Simulation summary

- unsupported (111) nanosheet comprising 6 cationic layers of m-ZrO2 (P21/c), unpassivated, 1 La on Zr sites plus 1 interstitial H per 49 Å² surface cell, dopants in the top cation layer: r2SCAN on r2SCAN+rVV10 geometries (remark: not checked against measurements) energy of solution of hexagonal La2O3 with uptake of H2O and formation of monoclinic ZrO2 -1.775 eV per La, doping-induced shift of the dopant-side vacuum level relative to the far-side vacuum level -0.97 eV